First-principles data

According to DFT (PBEsol), HfTiPd2Cu2Al2 (P-4m2) has a DOS near EF (about ±0.4 eV) of 0.443 states/eV per atom.